Simulation summary

HfTi3P2 (space group I4mm) was studied in r2SCAN, where its V/N equals 15.4 A^3/atom.
Within r2SCAN, PtNiMo2 (space group Pmmn) is found to have a V/N of 14.1 A^3/atom.